Compound	Symmetry	Case	Method	Calculated smallest valence-to-conduction band gap at the same k-point [eV]
PbBi2Te2Se2	P2/m	+1.5% uniaxial strain along [100]	HSE06 hybrid DFT	0.864